Simulation summary

Nb$_2$O$_8$VW in Cmm2, #35
functional: PBEsol
remark: not the ground state
lattice parameter along the a axis: 6.729 Å
length of lattice vector b: 6.820 Å
lattice parameter c: 5.779 Å
ρ: 6.870 g/cm3
average nearest-neighbour interatomic distance: 1.965 Å
closest atom–atom distance: 1.904 Å

Pt$_2$Si in Fmmm, #69, Ni substituting for Pt, doped at 1 in 16, biaxially strained by +1.2% in the (110) plane
functional: PBEsol
lattice parameter along the a axis: 5.485 Å
length of lattice vector b: 5.622 Å
lattice parameter c: 6.022 Å
doped-site bond distance d$_{avg}$, averaged over the 10 nearest neighbours: 2.668 Å
relative change in volume per atom: -0.628 %

ordered Ga$_{0.5}$Al$_{0.5}$N in P3m1, #156, B substituting for Ga, 1 in every 9 substituted
functional: PBE
lattice parameter along the a axis: 3.137 Å
lattice parameter c: 5.082 Å
doped-site bond distance d$_{avg}$, averaged over the 4 nearest neighbours: 1.663 Å
relative change in volume per atom: -3.312 %

O$_2$Ti in C222$_1$, #20, F substituting for O (site 3 of 3), 1 in every 24 substituted
functional: PBE
lattice parameter along the a axis: 5.955 Å
length of lattice vector b: 10.34 Å
lattice parameter c: 9.703 Å
doped-site bond distance d$_{avg}$, averaged over the 2 nearest neighbours: 1.953 Å
relative change in volume per atom: 1.013 %